First-principles data

According to binary-encounter-Bethe (BEB) theory on G0W0 levels//ωB97X-D3(BJ), gaseous SBr2 (name: sulfur dibromide) (remark: not checked against measurements) has a σ$_{ion}$ (total, electron impact, 10 eV) of 0.136 Å², a σ$_{ion}$ (total, electron impact, 12 eV) of 0.788 Å², a σ$_{ion}$ (total, electron impact, 15 eV) of 2.71 Å², a σ$_{ion}$ (total, electron impact, 20 eV) of 5.87 Å², a σ$_{ion}$ (total, electron impact, 30 eV) of 9.64 Å² and a σ$_{ion}$ (total, electron impact, 50 eV) of 12.1 Å².
According to r2SCAN meta-GGA, the point defect Hf$_{Si}$ in NiSi [Pnma] has a QTAIM atomic charge q(Hf) of 1.66 e, a μ(Hf) of 0 μB, a defect relaxation volume of 8.9 Å³, a shortest Hf-Ni interatomic distance of 2.43 Å and a shortest Hf-Si interatomic distance of 2.79 Å.
According to rev-vdW-DF2, the band of the Hf-N stretch of N bonded to two C and Hf (mixed with the rock of CH3 bonded to N; symmetric N-C stretch of CH3 bonded to N; one mode per cell) at the reacting site after the step O-Hf(C5H5)(NMe2)2* → O-HfH(C5H5)(NMe2)* + MeN=CH2 (earlier: HfCp(NMe2)3 binds at O-H and loses NMe2 as HNMe2) on α-cristobalite SiO2(101) with 4.9 single silanols per nm² (1.6 nm² cell) (remark: such values missed their lab check in r2SCAN+rVV10; the product may have lower forms) has a band position (harmonic approximation) of 528 cm-1.
At the PW6B95-D3(BJ)//ωB97X-D3(BJ) level, the gas-phase ligand exchange Ti(N(CH3)2)2Cl2 + SiH3N(CH3)2 → Ti(N(CH3)2)3Cl + SiH3Cl (remark: not checked against measurements) shows an enthalpy of reaction at 298 K of 28.4 kJ/mol.
According to LAK on r2SCAN geometries, a Zn atom (neighbours O at 1.94, 1.99, 2.08 and 2.17 Å; H at 1.85 Å; nearest metal In at 3.08 Å; 1.85 Å from the defect) at interstitial H (charge -1; as H on metal; nearest metals Zn at 1.8 Å, In at 1.9 Å, Ga at 2.6 Å, Ga at 3.0 Å and In at 3.0 Å) in amorphous In-Ga-Zn oxide (In:Ga:Zn = 3:2:1) (remark: such values missed their lab check; a learned potential made the glass; usually not the lowest form at this charge; the sign means little, as η is near 1) has a C_Q (e²qQ/h) of ⁶⁷Zn of -19.6 MHz and an electric field gradient asymmetry parameter of 0.94.
According to DLPNO-CCSD(T)/CBS//B3LYP-D4 plus ωB97M-V/SMD solvation with no outer waters, the aqueous half-reaction [SbOF3(OH)2]²⁻ + 2 H⁺ + 2 e⁻ ⇌ [SbF3(OH)2]²⁻ + H2O (remark: the same calculation in ωB97M-V/SMD missed its lab check; the method's mean absolute error on like measurements is 0.29 V) has a standard electrode potential vs SHE of 0.39 V.
At the rev-vdW-DF2//r2SCAN+rVV10 level, the reaction O(surface) + F2(g) → 2 F(surface) + 1/2 O2(g) on bare tetragonal SrTiO$_3$(001), SrO-ended, after 0.8 O per nm² were each replaced by 2 F (simulation cell with a 1.21 nm² cross-section parallel to the surface) (remark: not checked against measurements) shows an avg. reaction energy, zero to current coverage of -5.57 eV.
At the r2SCAN with semicore states level, an O atom (bonded to 3 In and 1 Zn at 1.88 to 2.19 Å) in a-In–Ga–Zn–O with cation ratio In:Ga:Zn = 3:1:1 (pristine, quenched model 8) (remark: such values missed their lab check; a learned potential made the glass; the sign means little, as η is near 1) shows a ¹⁷O NMR quadrupolar coupling parameter C_Q of -1.44 MHz.
According to DD-PBE0 on HSE06 geometries, the (O$_{N}$ + Si$_{N}$) complex in beta-Si$_3$N$_4$ (charge -1, spin 1/2, on the N site with 3 Si at a mean 1.74 Å and the N site with 3 Si at a mean 1.74 Å, about C1 symmetry, nucleus: Si with 3 N at 1.74 to 1.78 Å and 1 Si at 2.19 Å, 4.72 Å from the atom with the most spin) (remark: the isotropic part lacks core polarization) has a ²⁹Si a$_{iso}$ of -244 MHz and a ²⁹Si dipolar hyperfine coupling T (A∥ = a$_{iso}$ + 2T) of -15.8 MHz.
At the B3LYP-D4/C-PCM level, Si(NH$_2$)$_2$NH(SiH$_2$NH)$_3$ ring (cluster model of silicon nitride) + F⁻ in water, cleavage of the Si-N bond of Si(NH$_2$)$_2$-NH (associative attack at 1 molar etchant, with 3 more water molecules included explicitly) (remark: this method missed its lab check; ωB97M-V's Si-N barriers are far below those from measured etch rates) shows a rise in G at 25 °C evaluated between the same two points as the ωB97M-V barrier of 101.7 kJ/mol.
According to HSE06 hybrid DFT, Ca on Hf's site next to a vacancy of O in monoclinic HfO2 [P21/c] (charge +1, spin 1/2, on the O site with 3 Hf at a mean 2.08 Å, about C1 symmetry, nucleus: O with 4 Hf at 2.14 to 2.24 Å, 2.71 Å from the atom with the most spin) (remark: this charge is never the stable one) has a site-projected net spin of p character (PAW sphere) of 0.018 electrons.
At the r2SCAN molecular dynamics level, a primary Te recoil in Sb$_2$Te$_3$ (tetradymite, 3 Sb neighbours, 140 atoms, 0 K, r2SCAN+rVV10 lattice, kick ~3° from a bond line, directed toward the bonded atom, 3° off the nearest bond, θ = 53° from c, impact parameter 0.2 Å at the Sb atom 3.0 Å downstream, one simulation after a 35.7 eV kick) shows a PKA kinetic energy at t = 7.45 fs of 34.54 eV, a PKA kinetic energy at t = 10.58 fs of 32.54 eV, a PKA kinetic energy at t = 15.55 fs of 24.99 eV, a PKA kinetic energy at t = 24.78 fs of 3.72 eV, a PKA kinetic energy at t = 34.33 fs of 0.37 eV and a PKA kinetic energy at t = 53.32 fs of 0.56 eV.
At the harmonic transition-state theory on RPBE//rev-vdW-DF2 level, CH$_2$CCH$_2$O* → CH$_2$CCH$_2$* + O* on Co(0001) (remark: the program warned about an electronic state) shows a base-10 logarithm of the per-site reverse rate constant in s⁻¹ at 300 °C and unit coverages of 3.3.
At the HSE06 ΔSCF on r2SCAN+rVV10 geometries level, a surface N atom (bonded to 2 H, and to W of the adsorbate; 2.7 Å above the adsorbate-free surface's top heavy atom) beside reacted WF6 (split into F5H2NW (with NH2 from the slab, on N) and F (on Al)) on AlN(10$\bar{1}$0) with coadsorbed NH$_2$ and H, one on each first-layer Al and N atom, respectively (θ = 1.08 nm⁻²) (remark: its lab check passed, but had no case like this; other products may be lower; less sure, as electrons probably drifted into a level that the hole pulls down) shows a N 1s BE (vs. E$_{vac}$ of the adsorbate-free surface, one-point calibration to experiment) of 403.02 eV and an E$_B$(N 1s) − E$_B$(substrate N 1s) of 2.08 eV.
According to r2SCAN+rVV10, a Si atom (bonded to H and 3 N) of intact adsorbed SiH(NMe2)3 on clean anatase TiO$_2$(101) (θ = 0.86 nm⁻²) (remark: at best metastable, as a reacted form is lower) has a bond length d(Si-H) of 1.49 Å, a smallest bonded Si–N distance of 1.70 Å, a longest Si–N bond length of 1.81 Å and a z coordinate relative to the highest non-hydrogen atom of the slab without adsorbate of 2.5 Å.
According to r2SCAN meta-GGA, an In atom (bonded to 6 O; to 5 O without the defect; 3.62 Å from the defect) at an O vacancy with one H 3.2 Å away (charge -1; as H on metal; the missing O was bonded to 4 In; the metals nearest to the vacant site are In at 1.8 Å, In at 1.8 Å, In at 2.4 Å, In at 3.8 Å and In at 3.8 Å) in indium gallium oxide (amorphous, 3 In per 1 Ga) (remark: such values missed their lab check, which had only other elements; a learned potential made the glass; metals trap two of the electrons, and in HSE06 such forms are almost never as stable as charge +1) has a ¹¹⁵In C_Q of 121 MHz and an electric field gradient asymmetry parameter of 0.56.
According to G0W0@ωB97X-D3(BJ)//ωB97X-D3(BJ), gaseous Mg(OH)(OtBu) (name: (tert-butoxo)(hydroxo)magnesium) (remark: not checked against measurements) has an ionisation energy of occupied level 8, counted from the highest, degenerate levels grouped of 15.7 eV, an ionisation energy of occupied level 9, counted from the highest, degenerate levels grouped of 16.1 eV, an ionisation energy of occupied level 10, counted from the highest, degenerate levels grouped of 18.1 eV, an ionisation energy of occupied level 11, counted from the highest, degenerate levels grouped of 22.1 eV, an ionisation energy of occupied level 12, counted from the highest, degenerate levels grouped of 24.3 eV and an ionisation energy of occupied level 13, counted from the highest, degenerate levels grouped of 29.3 eV.
According to RPBE, B diffusion along the coincidence interface of Rh(111) with Ti(0001) (matched at 16:13 surface cells, rotated by 13.9°, Ti strained by 1.6% and 1.6%) (remark: the same calculation in r2SCAN missed its lab check; an idealized interface) has an energy of interstitial B above the most favourable B configuration there of 0.00 eV.
According to HSE06 hybrid DFT, the (Cu$_{Ga}$ + N$_{As}$) complex in zincblende GaAs (lowest-energy configuration for each charge state) has a defect level E(-1/-2) − E$_v$, hydrostatic strain with ΔV/V₀ = -1.5% of 0.471 eV, a defect level E(-1/-2) − E$_v$, hydrostatic strain with ΔV/V₀ = +1.5% of 0.457 eV, a charge transition level ε(-1/-2) relative to the VBM at -2% biaxial strain in the (001) plane, most favorable defect orientation of 0.457 eV, a charge transition level ε(-1/-2) relative to the VBM at +2% biaxial strain in the (001) plane, most favorable defect orientation of 0.372 eV, an ε(-1/-2) − E$_{VBM}$ for the lowest-energy orientation under [110] uniaxial stress at -1% strain of 0.454 eV and an ε(-1/-2) − E$_{VBM}$ for the lowest-energy orientation under [110] uniaxial stress at +1% strain of 0.444 eV.
According to r2SCAN-D4//ωB97X-D3(BJ), the reactant complex of the gas-phase protolysis MoCl4 + CH3SH → Mo(CH3S)Cl3 + HCl (triplet) (remark: not checked against measurements) has an enthalpy change from the free reactants at 298 K of -70.2 kJ/mol.
According to DFT (PBEsol), niobium grain-boundary diffusion along the CSL Σ5 (310)[001] symmetric tilt boundary in face-centred cubic rhodium (remark: the same calculation in r2SCAN missed its lab check) has a Q along [1$\bar{3}$0] (formation + migration) of 1.86 eV.
At the DFT-LDA level, N/H anion-codoped Pca21 HfO$_2$, N on 3.12% and H on 3.12% of the anion sublattice (unstrained Hf$_{32}$O$_{60}$N$_2$H$_2$ supercell) (remark: not checked against measurements) shows a direction-averaged optical permittivity of 5.30.
At the r2SCAN+rVV10 level, a 6-atom Mg cluster on Mo(110) (lowest flat-lying form) shows a minimum intra-cluster Mg-Mg bond length of 3.06 Å, a min. distance to a surface molybdenum atom of 2.77 Å, a net Bader charge of the cluster of 6.51 e, a m$_s$ of the cluster (Hirshfeld, net) of 0.0 μB and a binding energy of the cluster to the surface, relative to the free cluster in the same frozen geometry (positive if bound) of 12.76 eV.
At the RPBE//rev-vdW-DF2 level, SiH3 adsorbed on Si-terminated Mo3Si(110) precovered with 4.4 Cl per nm² (1.35 nm² cell) (remark: the same calculation in rev-vdW-DF2 missed its lab check on clean surfaces) shows a formation energy (reference species: SiH$_4$(g), H$_2$(g)) of -0.79 eV and a ΔE$_{ads}$ relative to the clean surface (positive = weaker adsorption) of -0.11 eV.
At the ωB97M-V//ωB97X-D3(BJ) level, the product complex of the gas-phase abstraction Al(CH3CH(CH3)O)(CH3)2 + NH2 → Al(CH3CH(CH2)O)(CH3)2 + NH3 (spin multiplicity 2) (remark: not checked against measurements) shows an enthalpy change from the free reactants at 298 K of -118.7 kJ/mol.
According to r2SCAN meta-GGA, the (Al$_{Hf}$ + Sr$_{Hf}$) complex in ordered Hf$_{0.5}$Zr$_{0.5}$O$_2$ [Pc] (ferroelectric orthorhombic phase with alternating (001) planes of Hf and Zr, q = -3) has a mean Bader charge on 2 O atoms at 4.1 Å from the defect centre of -1.33 e and an atoms-in-molecules (AIM) charge of one zirconium atom 4.9 Å from the defect's center of 2.65 e.
According to rev-vdW-DF2 on r2SCAN+rVV10 geometries, single Sr atom on free-standing ML 1H-MoS$_2$ with a pair of nearest-neighbour vacant S columns (remark: the same calculation in r2SCAN+rVV10 missed its lab check) has a relative energy of the permeation transition state (reference: isolated atom) of 0.84 eV and a ΔE$_{TS}$ for passing through the sheet (ref. adatom on pristine sheet) of 2.15 eV.
According to r2SCAN+rVV10, WS2 [P63/mmc] (2H polytype, in tension along [0001], other stresses relaxed) has a strain perpendicular to both the pulling direction and [2$\bar{1}$$\bar{1}$0] at 1% axial extension of 0.0 %, a strain perpendicular to both the pulling direction and [2$\bar{1}$$\bar{1}$0] at 2.5% axial extension of -0.1 %, a strain perpendicular to both the pulling direction and [2$\bar{1}$$\bar{1}$0] at 5% axial extension of -0.1 %, a strain perpendicular to both the pulling direction and [2$\bar{1}$$\bar{1}$0] at 7.5% axial extension of -0.1 %, a strain perpendicular to both the pulling direction and [2$\bar{1}$$\bar{1}$0] at 8.8% axial extension of -0.1 % and a strain perpendicular to both the pulling direction and [2$\bar{1}$$\bar{1}$0] at 10% axial extension of -0.1 %.
At the PBEsol ΔSCF on r2SCAN geometries level, the point defect Y$_{In}$ in zincblende InP [F$\bar{4}$3m] (charge 0, atom: P with 3 In at 2.55 Å and 1 Y at 2.68 Å, 2.7 Å from the defect) (remark: such values missed their lab check, which had only other elements; one k-point can split like atoms by about 0.3 eV) shows a change in phosphorus 2p binding energy from its perfect-crystal value of -0.32 eV.
According to HSE06-D3(BJ)//r2SCAN+rVV10 with a CCSD(T) cluster correction, the reaction SiH4(g) + Cl* → SiH3* + HCl(g) (exchange with a surface group; the two bonds swap partners) at a surface Si atom on Cl/Si(111) (calculated in a cell of 1.15 square nanometers) (remark: not checked against measurements; a lower path may exist) has an E(TS) − E(adsorbed reactants) of 4.50 eV, an E$_{TS}$ relative to the separated reactants of 4.34 eV, a reverse energy barrier from the product state before desorption of 3.93 eV and an overall activation energy (maximum energy increase from any state to any later state, including desorption) of 4.50 eV.
At the LAK on r2SCAN geometries level, a Zn atom (bonded to 4 O; 3.62 Å from the defect) at interstitial H (charge -1; as a hydroxyl; nearest metals Ga at 2.3 Å, Zn at 2.4 Å, Ga at 2.6 Å, Ga at 2.7 Å and Zn at 2.8 Å) in gallium zinc oxide (amorphous, 1 Ga per 2 Zn) (remark: such values missed their lab check; a learned potential made the glass; it may ionize in a larger cell; metals trap two of the electrons, and in HSE06 such forms are almost never as stable as charge +1) shows a C_Q (e²qQ/h) of ⁶⁷Zn of 16.3 MHz.
At the r2SCAN on PBEsol geometries level, anti-site disordering in AlCo [Pm$\bar{3}$m] (long-range order parameter S = 0.51 (S = 1 fully ordered, S = 0 fully random), ferromagnetic starting moments) (remark: a cell changed shape, which a film might not allow; this functional tends to overestimate metals' moments) shows a density of states at the Fermi level of 0.44 states/(eV atom) and a ΔE per atom with respect to the ideal crystal of 0.287 eV atom⁻¹.